First-principles data

With RPBE on rescaled PBEsol geometries, we obtain for the indium impurity atom on the (111) facet of copper (space group Fm-3m, cubic) ((332) vicinal, no reconstruction, step B (close-packed, triangular microfacet), 11.7 Å terraces, 1 In/7.6 Å of step) (remark: not checked against measurements; sensitive to the k-mesh) a binding energy to the step (from its best terrace site to its best step site, positive if it gathers at steps) of 0.14 eV, a change in the step energy per length (on moving the In from the terrace to the step) of -18 meV/Å, a log10 of the ratio of its best step site's occupancy to its best terrace site's (dilute Boltzmann estimate at 25 °C) of 2.3, a log10 of the ratio of its best step site's occupancy to its best terrace site's (dilute Boltzmann estimate at 200 °C) of 1.5 and a log10 of the ratio of its best step site's occupancy to its best terrace site's (dilute Boltzmann estimate at 400 °C) of 1.0.